## La3Ga3Al (P-1), neutral Al-on-Ga antisite (next to 1 Al and 1 Ga), 28-atom cell
HSE06 results
mean density of states in a window of roughly ±0.4 eV centred on E$_{F}$: 0.538 states/eV per atom

## CoPt$_{5}$Ni$_{4}$ (P4/mmm), (110) surface, 7.6 Å slab
r2SCAN results
mean density of states in a window of roughly ±0.2 eV centred on E$_{F}$: 1.012 states/eV per atom
degree of spin polarisation around E$_{F}$: -56.10 %
maximum spin magnetic moment on a single atom: 2.287 μ_B

## α-HGaO$_{2}$, (010) surface, 7.4 Å slab
rev-vdW-DF2 results
electron affinity (EA): 4.28 eV

## Sc$_{4}$AgCu (P4/mmm), Cd replacing Cu, 1/4 substitution
MACE-MPA-0 (machine-learned potential) results
substitution energy E$_{sub}$: 0.14 eV

## BaSnBi$_{2}$ (Cmcm)
HSE06 results
computed energy gap: 0.00 eV

## Sr$_{4}$Ca$_{3}$ (I4/mmm), (110) surface, 9.7 Å slab
PBEsol results
mean density of states in a window of roughly ±0.2 eV centred on E$_{F}$: 1.337 states/eV per atom

## Ca$_{2}$MgIn$_{6}$, (10$\bar{1}$0)-cut slab, thickness t ≈ 11 Å (ordered-cell indices), Al substitution at the outermost In sites
optB88-vdW results
mean density of states in a window of roughly ±0.2 eV centred on E$_{F}$: 0.393 states/eV per atom

## ordered Hf$_{0.25}$Zr$_{0.75}$Bi (Pmmn), neutral Zr monovacancy (next to 6 Bi, 1 Hf and 3 Zr), supercell size: 32 atoms, reference: pure elements
HSE06 results
remark: doubtful: it includes the strain energy of another functional's geometry
energy of formation: 2.38 eV

## tellurium (Pm$\bar{3}$m), (110) surface, 8.9 Å slab
HSE06 results
computed energy gap: 0.00 eV
experimental value: bulk Te (hexagonal, P3121): band gap = 0.33 eV

## TiGeN2O (Cc), (010) surface, 6.0 Å film
PBEsol results
electron affinity (EA): 3.44 eV

## Zr3Fe2Si3 (Cmcm), Sn substituting for Si (next to 2 Fe and 7 Zr), 1 in 18
r2SCAN results
substitution energy E$_{sub}$: 1.23 eV

## WMoPd4 (P4/mmm), (101) surface, 10.6 Å film
r²SCAN-L results
work function: 4.50 eV

## AlBN$_{2}$ (P$\bar{4}$m2), (100) surface, 4.2 Å slab
HSE12s results
electron affinity (EA): 3.68 eV

## copper bismuth oxide (P4/ncc), Ni replacing Bi, 1/8 substitution
WC results
remark: not the ground state
mean density of states in a window of roughly ±0.4 eV centred on E$_{F}$: 0.326 states/eV per atom
degree of spin polarisation around E$_{F}$: -8.97 %
net magnetic moment of the simulation cell (spin only): 0.990 μ_B
maximum spin magnetic moment on a single atom: 1.413 μ_B

## CsTl$_{2}$NbTe$_{4}$ (I$\bar{4}$2m), (100) surface, 8.2 Å slab
HSE06 results
computed energy gap: 2.15 eV

## Mg$_{2}$Nb$_{2}$O$_{7}$ (C2/m), (010) surface, 13.1 Å slab
PBEsol results
surface energy σ: 0.70 J/m2

## La$_{2}$PtZn$_{3}$Ga$_{4}$ (P$\bar{4}$m2), neutral Pt monovacancy, 40-atom host supercell
optPBE-vdW results
mean density of states in a window of roughly ±0.4 eV centred on E$_{F}$: 0.463 states/eV per atom

## HfTaSe2Te2 (P2/m), sheet, 2 layers
HSEsol results
mean density of states in a window of roughly ±0.2 eV centred on E$_{F}$: 0.375 states/eV per atom

## ordered Sc$_{0.25}$In$_{0.25}$Al$_{0.5}$N (Pmm2), Cd replacing Al (site 1 of 2), 1/8 substitution
MVS results
remark: doubtful
net magnetic moment of the simulation cell (spin only): 0.366 μ_B
maximum spin magnetic moment on a single atom: 0.040 μ_B

## CaZn2Bi2 (P-3m1)
PBEsol results
volume per atom: 26.7 Å³ per atom

## NbVW$_{2}$Si$_{2}$C$_{6}$ (Cm)
BEEF-vdW results
remark: doubtful: it includes the strain energy of another functional's geometry
formation energy referenced to the P3m1 phases of NbWSiC$_{3}$ and VWSiC$_{3}$: -11.45 meV atom⁻¹

## NbMo3Se4Te4 (P3m1), Cr substituting for Mo (next to 6 Se), 1 in 9
HSE06 results
maximum spin magnetic moment on a single atom: 2.822 μ_B

## KBaTa$_{2}$O$_{6}$ (I4/mmm), C replacing O, 1/18 substitution
HSE06 results
mean density of states in a window of roughly ±0.4 eV centred on E$_{F}$: 0.100 states/eV per atom

## Ba$_{2}$LaNbO$_{6}$ (C2/m), Pb replacing Nb, 1/4 substitution
LDA results
computed largest gap near E$_{F}$: 2.841 eV
computed HOMO-LUMO energy gap ΔE$_{HL}$: 0.000 eV